## manganese tungsten oxide in P1̄, cell parameters taken from CuWO₄
PBEsol+DMFT results
largest lasting moment of a d shell in the paramagnet: 4.759 μB
largest instantaneous moment of a d shell: 4.785 μB

## TaPtSe₃Te in Cm
rVV10 results
remark: doubtful: the average over energy may be far from the value at the Fermi level itself, and can even change the other way
density of states within about 0.2 eV of the Fermi level: 0.587 states/eV per atom

## Au3Al2GaSe6 in C2/m
PBEsol results
volume: 23 Å³/atom

## VCu₃ in Pm3̄m
rSCAN results
magnetic moment: 0.9 μB/atom

## La₃Y₂LuSb₃Bi₃ in Cm
PET-OMAD-S (machine-learned potential) results
elastic Debye temperature: 162.9 K

## Sr₂P₂O₂S₃ in C2/m
r2SCAN+rVV10 results
formation energy: -1.7 eV/atom

## RbBrF₂ in R3̄m, biaxially strained by -2.25% in the (0001) plane, cell otherwise fixed
r²SCAN results
energy relative to the unstrained cell: 3.373 meV/atom
mean in-plane stress, positive in tension: -0.946 GPa

## TiNbVW in F-43m, at 6 GPa
OFR2 results
volume: 15 Å³/atom

## Ti₄MoWAl₆ in C2/m
r²SCAN results
lattice constant a: 8.102 Å
lattice constant b: 8.408 Å
lattice constant c: 5.860 Å
density: 5.613 g/cm³
mean distance to the nearest neighbour: 2.702 Å
β of the conventional cell: 110.2 °

## Ag₂Zn in I4/mmm, (100) biaxial strain, ε = +1.2%
HSE12s results
lowest optical phonon at the zone centre (negative if imaginary): 83.22 cm⁻¹

## MoCuAl in I4mm
PET-OMAD-S (machine-learned potential) results
formation energy: 0.0 eV/atom

## Ca₃AlN₃ in P4/mmm, under uniaxial strain of +1% in the [001] direction
PBEsol results
volume: 16 Å³/atom

## BeMgSi2As4 in I-42m
HSE06 results
calculated band gap: 1.1 eV

## CdHg4Zn3S8 in P3m1
PBEsol results
volume: 23 Å³/atom

## SnAuAgIn in I-4m2
AM05 results
formation energy: 0.0 eV/atom

## LaZrBiO6 in P312, on the lattice of LaZrSbO6
r2SCAN+D3(BJ)-ATM results
lowest optical phonon at the zone centre (negative if imaginary): 65.34 cm⁻¹
mean electronic relative permittivity: 4.380
long-wavelength refractive index (mean over directions): 2.093
birefringence (extraordinary less ordinary index): -0.195